compound, symmetry, system, functional, remark, result
(101) face of α-cristobalite SiO2 carrying 4.9 NH2 per nm², -, "etch step (*O)3Si(NH2) + HCl(g) → (*O)2SiCl(NH2) + *OH (HCl breaking the Si-O back bond), periodic slab with a lateral area of 1.63 nm²", r²SCAN+rVV10, "the surface is metastable, as it has a lower form", change in zero-point energy from the separated reactants to the transition state 0.15 eV; ΔZPE_rxn (separated reactants → product) 0.14 eV
GaInZnO4, #160, "Gd_In, ordered structure, neutral charge state, defect concentration 1×10²⁰ cm⁻³", r²SCAN + T-matrix and Boltzmann transport, "this method missed its lab check; the real, disordered material conducts heat much less well", average phonon-defect scattering rate at 0.5 THz due to the mass difference only 0.0022 ns⁻¹; average phonon-defect scattering rate at 1 THz due to the mass difference only 0.038 ns⁻¹; average phonon-defect scattering rate at 1.5 THz due to the mass difference only 0.24 ns⁻¹; average phonon-defect scattering rate at 2 THz due to the mass difference only 1.1 ns⁻¹; average phonon-defect scattering rate at 3 THz due to the mass difference only 9.1 ns⁻¹; average phonon-defect scattering rate at 4 THz due to the mass difference only 15 ns⁻¹